DFT results

rev-vdW-DF2 gives the band of the Si-B stretch of BH3 bonded to Si (mixed with the motion of the slab's own bonds; one mode per cell) at the reacting site after the step B2H6(g) → BH3* + BH3(g) (at an adatom and the nearest rest atom (bare Si and bare Si)) on clean Si(111)-2×2 with adatoms (1.5 nm² supercell) (remark: the product may have lower forms) a mean length of the stretching bonds of 2.025 Å. rev-vdW-DF2 predicts that the band of the symmetric Hf-O stretch of O bonded to two Hf (mixed with the skeletal bend at Hf bonded to three Cl and two O; one mode per cell) at the reacting site after the step Hf-O-H* + HfCl4 → Hf-O-HfCl3* + HCl (earlier: HfCl4 binds at O-H and loses Cl as HCl, then H2O replaces the grafted group's Cl with OH, releasing HCl (three times)) on α-cristobalite SiO2(101) with 4.9 single silanols per nm² (1.6 nm² cell) (remark: the product may have lower forms) has a mean length of the stretching bonds of 1.964 Å. rev-vdW-DF2 gives the band of the N-H stretch of NH bonded to two Si (the higher in wavenumber of 2 such; one mode per cell) at the reacting site after the step N-H* + Hf(OMe)4 → N-Hf(OMe)3* + MeOH on (0001) surface of β-Si₃N₄ bearing 6.0 NH₂ and 6.0 NH per square nanometer (1.5 nm² supercell) (remark: the product may have lower forms) a mean length of the stretching bonds of 1.024 Å. rev-vdW-DF2 predicts that the band of the In-F stretch of F bonded to In (one mode per cell) on fluorinated bixbyite In2O3(111), with 10.1 F per nm² (1.8 nm² supercell) (remark: one of several forms of this termination) has a mean length of the stretching bonds of 1.982 Å. r2SCAN+rVV10 gives the band of the O-H stretch of OH bonded to two Al (the higher in wavenumber of 2 such; 3 modes per cell) at the reacting site before the step O-H* + SiMe2(NMe2)2 → O-SiMe2(NMe2)* + HNMe2 on hydroxylated α-Al₂O₃(0001) (15.3 bridging OH/nm²) (1.4 nm² supercell) a mean length of the stretching bonds of 0.957 Å and a Cartesian force constant between the bond's two atoms (along the bond) of 51.1 eV/Å². PBEsol gives the band of the Ge-H stretch of GeH bonded to three Ge (one mode per cell) at the reacting site before the step O-H* + MoO2Cl2 → O-MoO2Cl* + HCl on Ge(100)-(2×1) with coadsorbed OH and H (one pair per dimer, all OH along one edge of the dimer row) (1.3 nm² supercell) a mean length of the stretching bonds of 1.547 Å. r2SCAN+rVV10 gives the band of the O-H stretch of OH bonded to two Hf (one mode per cell) at the reacting site after the step O-H* + HfBr4 → O-HfBr3* + HBr on OH-covered monoclinic HfO₂(-111) (2.3 terminal OH nm⁻², 2.3 bridging OH nm⁻²) (1.3 nm² supercell) (remark: the product may have lower forms) a mean length of the stretching bonds of 0.963 Å and a Cartesian force constant between the bond's two atoms (along the bond) of 48.7 eV/Å². r2SCAN+rVV10 predicts that the band of the antisymmetric N-H stretch of weakly hydrogen-bonded NH2 bonded to Al (2 modes per cell) at the reacting site before the step N-H* + SiMe3(NMe2) → N-SiMe3* + HNMe2 on AlN(10-10), with one NH2 on each top Al and one H on each top N (0.9 nm² cell) has a mean length of the stretching bonds of 1.013 Å and a Cartesian force constant between the bond's two atoms (along the bond) of 41.3 eV/Å².